{"compound": "CuPbP2O7", "space_group": "P2_1/c", "method": "DFT-HSE06", "computed bandgap [eV]": 3.94}
{"compound": "Zr3C2N", "space_group": "I4/mmm", "method": "DFT-r2SCAN", "interband ε_2 at 0.5 eV": 9.4, "interband ε_2 at 0.75 eV": 7.8, "interband ε_2 at 1 eV": 6.4, "interband ε_2 at 1.25 eV": 5.8, "interband ε_2 at 1.5 eV": 5.7, "interband ε_2 at 2 eV": 6.7}